First-principles data

Q: What does HISS give for Mg on Si's site next to interstitial H in α-quartz SiO2 (space group P3221) (net spin 1 μB at charge +2 and 0 μB at charge +1) (remark: it has rearranged away from the named sites; the same atoms are lower as another defect; such values missed their lab check)?
A: The emission width at 0 K (electron capture at charge +2) is 0.74 eV.

Task: estimate the r²SCAN result for w-AlN with Zn at 6.25% of the metal sites and charge-balancing vacancies at 2.08% of the N sites (zero stress, single Al₄₅Zn₃N₄₇ SQS, homogeneous polarization switching via the nonpolar h-BN-like phase) (remark: the same calculation in r2SCAN+rVV10 missed its lab check; real films switch at far lower fields).
Answer: intrinsic coercive field from the path's steepest slope (forward) 29.6 MV/cm and intrinsic coercive field from the path's steepest slope (backward) 29.4 MV/cm

Q: What does scalar-relativistic r²SCAN give for an isolated pair of neutral N and Zn atoms (lowest electronic state found, positive if the Zn end is positive)?
A: The dipole moment (0.4 Å apart) is -0.19 D, the dipole moment (0.45 Å apart) is -1.24 D, the dipole moment (0.5 Å apart) is -1.57 D, the dipole moment (0.6 Å apart) is -1.75 D, the dipole moment (0.7 Å apart) is 0.39 D and the dipole moment (0.8 Å apart) is 0.67 D.

Q: What does LAK on r²SCAN geometries give for an O atom (bonded to 3 In and 1 Ga; 3.63 Å from the defect) at an O vacancy (charge 0; the missing O was bonded to 2 In and 1 Ga; nearest metals Ga at 1.6 Å, In at 2.0 Å, In at 2.6 Å, In at 2.9 Å and In at 3.7 Å) in amorphous In-Ga-O with In:Ga = 3:1 (remark: such values missed their lab check; a learned potential made the glass)?
A: The quadrupole coupling C_Q of ¹⁷O is -2.23 MHz.

Task: estimate the HSE06 ΔSCF on r²SCAN geometries result for an O atom (neighbours Ga at 1.95 Å (which has 4 O), In at 2.08 Å (6 O), In at 2.12 Å (5 O), Zn at 2.43 Å (4 O); 2.47 Å from the defect) at interstitial H (charge -1; as H on metal; nearest metals Zn at 1.7 Å, Ga at 1.7 Å, Zn at 2.9 Å, Zn at 3.0 Å and In at 3.3 Å) in amorphous In-Ga-Zn-O (In:Ga:Zn = 1:1:2) (remark: not checked against measurements; a learned potential made the glass; usually not the lowest form at this charge; includes a lasting rearrangement of the glass; without the cell's charged background, about 0.2 eV higher per unit of positive charge).
Answer: core-level O 1s binding-energy shift (relative to its element's mean in the defect-free film) -0.48 eV

Q: What does PBEsol on HSE06 geometries give for Vac_Zn-Hᵢ in ZnO (charge 0, spin 1/2, about C1 symmetry, nucleus: H with 1 O at 0.98 Å, part of the defect, 2.83 Å from the atom with the most spin)?
A: The isotropic ¹H hyperfine coupling a is -0.19 MHz, the axial ¹H hyperfine coupling b (A∥ = a + 2b) is 1.22 MHz and the net spin on the atom (in its Voronoi cell) is -0.001 electrons.

Task: estimate the optB88-vdW//rev-vdW-DF2 result for the reaction Al(N(CH3)2)2* + RuF5* → Al(N(CH3)2)2F* + RuF4* on Al-terminated RuAl(100) (remark: this method puts whole depositions too far uphill).
Answer: reaction energy (each species adsorbed separately) -2.77 eV

Task: estimate the scalar-relativistic MP2 result for an isolated pair of neutral N and Ge atoms (lowest electronic state found, classical scattering by the repulsive part of the potential, by centre-of-mass energy) (remark: not checked against measurements).
Answer: momentum-transfer cross section (at 100 eV) 2.31 Å², momentum-transfer cross section (at 300 eV) 1.29 Å², momentum-transfer cross section (at 1000 eV) 0.607 Å² and momentum-transfer cross section (at 3000 eV) 0.266 Å²

Task: estimate the DD-PBE0 result for Cl occupying the oxygen site in amorphous 1:2:1 In-Ga-Zn oxide (EF at the conduction band edge, referenced to half the total energies of Cl₂ and O₂) (remark: a learned potential made the glass; not checked against measurements).
Answer: standard deviation over sites of the formation energy (charge +1) 0.54 eV

Q: What does optB88-vdW//rev-vdW-DF2 give for the loss of one H atom from adsorbed CH₃CH₂CH₂CH₃ to the Ru(0001) surface, leaving CH₃CH₂CH₂CH₂* and H* (remark: the same calculation in rev-vdW-DF2 missed its lab check)?
A: The activation barrier from the adsorbed reactant is 0.76 eV and the energy of the transition state relative to the gas-phase reactant is 0.15 eV.

Q: What does r²SCAN+rVV10 give for MoCl5 adsorbed on bare α-Al2O3(0001) (coverage 0.73 per nm², intact) (remark: partly dissociated, with a bond stretched by over 18%; at best metastable, as a reacted form is lower in r2SCAN+rVV10; a bond of the surface opens)?
A: The shortest bond from adsorbate Cl to surface Al is 2.21 Å, the shortest bond from adsorbate Mo to surface O is 1.77 Å and the largest change in Mo-Cl bond length on adsorption is 0.418 Å.

Q: What does HSE06 (partly with r²SCAN force constants) + T-matrix and Boltzmann transport give for Ti on C's site in C (space group Fd-3m) (neutral, 1e20 defects/cm³, 300 K, relaxation-time approximation) (remark: the same calculation in r2SCAN missed its lab check; from a small supercell, whose images affect the defect strongly)?
A: The phonon frequency (below which 50% of the heat is carried) is 4.7 THz and the phonon mean free path (below which 50% of the heat is carried) is 2300 nm.

Q: What does HSE06 on r²SCAN+rVV10 geometries give for a 4-layer stack of H-MoTe2 in AbA CaC AcA CbC stacking (sites labeled bottom to top, uppercase for anions and lowercase for cations) (remark: not checked against measurements)?
A: The calculated band gap is 1.34 eV.

Task: estimate the ωB97M-V//ωB97X-D3(BJ) result for gaseous Si(NHtBu) (name: (tert-butylamido)silicon) (remark: a ground state's spin is unsure; the ion is at best metastable).
Answer: Si 3p share of the extra electron's orbital in the relaxed anion 84 %, N 2p share of the extra electron's orbital in the relaxed anion 10 %, share of the extra electron's orbital in the relaxed anion that lies outside the free atoms' occupied shells 5 % and root-mean-square radius of the extra electron's orbital in the relaxed anion 2.3 Å

Q: What does r²SCAN+rVV10 give for a short-circuited CoSi₂(001)/ZrO₂(001)/CoSi₂(001) capacitor with a ferroelectric Pca2_1 film and Co-terminated electrodes (monodomain ferroelectric 8 cation layers thick, CoSi₂ (CaF2 structure) constrained to its in-plane lattice, abrupt interfaces, polarization with respect to Fm-3m fluorite) (remark: the same calculation in HSE06 missed its lab check)?
A: The electron barrier (interface that the polarization points away from) is 1.45 eV, the electron barrier (interface that the polarization points toward) is 2.56 eV, the hole barrier (interface that the polarization points away from) is 2.98 eV and the hole barrier (interface that the polarization points toward) is 1.87 eV.

Task: estimate the r²SCAN result for the ISF lying in the (111) plane of GaP (space group #216) (3% out-of-plane tensile strain, with work against the resulting constant stress counted in the energy) (remark: not checked against measurements).
Answer: fault energy 31.9 mJ/m²

Task: estimate the harmonic transition-state theory on rev-vdW-DF2 result for the reaction Rh(MeCp)* + O* → Rh* + cyclo[C(CH3)(O)CHCHCHCH]* on Rh(111) (remark: this method missed its lab check on barriers; the saddle is only one stage's, and another may be higher; a much lower path may exist; DFT didn't follow the whole path).
Answer: log10 of the forward rate constant in s⁻¹ (200 °C, per site at unit coverages) -8.5, log10 of the forward rate constant in s⁻¹ (300 °C, per site at unit coverages) -4.8, log10 of the forward rate constant in s⁻¹ (400 °C, per site at unit coverages) -2.3 and log10 of the backward rate constant in s⁻¹ (300 °C, per site at unit coverages) 6.0

Q: What does rev-vdW-DF2 give for Au on Mo(110) in pseudomorphic registry (remark: the same calculation in r2SCAN+rVV10 missed its lab check on wetting)?
A: The energy per atom to add monolayer 1 from the unstrained bulk metal (negative if it wets) is -0.61 eV, the energy per atom to add monolayer 2 from the unstrained bulk metal is -0.02 eV, the energy per atom to add monolayer 3 from the unstrained bulk metal is 0.07 eV, the change in surface energy from the first monolayer, against the bulk metal is -1.40 J/m², the binding energy per atom of the first monolayer against free atoms (positive if bound) is 3.98 eV and the energy per atom to bury the first monolayer under the substrate's top layer is 1.37 eV.

Q: What does HSE06 on r²SCAN geometries give for an O atom (bonded to 3 Ga; 3.79 Å from the defect) (the highest in coupling of 3 such) at interstitial H (charge -1; as a hydroxyl; nearest metals Ga at 2.4 Å, In at 2.4 Å, Ga at 2.6 Å, Ga at 2.7 Å and Ga at 3.3 Å) in amorphous In-Ga-Zn oxide (In:Ga:Zn = 1:4:1) (remark: such values missed their lab check; a learned potential made the glass; metals trap two of the electrons, and in HSE06 such forms are almost never as stable as charge +1; includes a lasting rearrangement of the glass)?
A: The quadrupole coupling C_Q of ¹⁷O is 5.61 MHz.

Q: What does r²SCAN+rVV10 give for h-BN-like AlN with 33.3% Lu substitution on the cation sublattice, layers constrained to be planar (film constrained in plane to the (0001) net of the wurtzite phase, equibiaxial strain +3%, alloy modeled by one Al₃₂Lu₁₆N₄₈ SQS) (remark: not checked against measurements)?
A: The lattice constant a is 3.411 Å and the lattice constant c is 4.533 Å.

Task: estimate the r²SCAN+rVV10 result for lanthanum-doped wurtzite GaN (8.33% of cation sites) ((0001) film, biaxial strain ε = +1%, one quasi-random cation arrangement in a Ga₄₄La₄N₄₈ cell).
Answer: volume per cation site 24.31 Å³, c/a ratio 1.590, mean internal parameter u 0.3815 and mean in-plane stress (positive if tensile) 3.6 GPa

Task: estimate the scalar-relativistic PBE0 result for a single gas-phase pair of neutral H and K atoms (for the lowest-energy unrestricted determinant found) (remark: unlike r2SCAN's).
Answer: net number of unpaired spins (0.2 Å apart) 0.00 and net number of unpaired spins (0.25 Å apart) 0.00

Q: What does r²SCAN give for an H-occupied O vacancy in amorphous In-Ga oxide with In:Ga = 1:2 (charge state 0, H bonded to Ga (1.66 Å) and In (2.10 Å), closest O 2.53 Å away from H) (remark: a learned potential made the glass)?
A: The Bader charge of H is -0.47 e.

Q: What does ωB97X-D3(BJ) give for gaseous TiCl3(OAc)⁻ (doublet, anion of: (acetato)trichlorotitanium)?
A: The shortest Ti-Cl distance (center to ligand) is 2.296 Å, the longest Ti-Cl distance (center to ligand) is 2.309 Å, the shortest Ti-O distance (center to ligand) is 2.064 Å, the longest Ti-O distance (center to ligand) is 2.234 Å, the smallest Cl-Ti-Cl angle is 105 degrees and the largest Cl-Ti-Cl angle is 111 degrees.